DFT results

antiparallel bilayer of BN midway between Ab Ba and Ab Cb stacking, registry given bottom first, anions in caps / optB86b-vdW (remark: not checked against measurements; sensitive to the choice of valence shells) / energy relative to Ab Ba stacking: 5.33 meV per unit cell / distance from the top atomic plane of the lower layer to the bottom atomic plane of the upper layer: 3.323 Å